{"compound": "InGaZnO4 in a low-density amorphous state at 5.53 g/cm³", "system": "O atom (bonded to 1 Ga and 3 Zn; 3.80 Å from the defect) at an O vacancy holding two H (charge 0; as two H on metals; the missing O was bonded to 1 In, 1 Ga and 1 Zn; nearest metals Zn at 2.6 Å, In at 2.6 Å, Ga at 2.7 Å, Zn at 2.9 Å and Zn at 3.2 Å)", "method": "LAK on r²SCAN geometries", "remark": "such values missed their lab check; a learned potential made the glass", "¹⁷O quadrupolar coupling constant C_Q [MHz]": 2.31}